- BF on Rh(100): rev-vdW-DF2 shortest bond from adsorbate B to surface Rh 2.21 Å, B-F bond length within the adsorbate 1.34 Å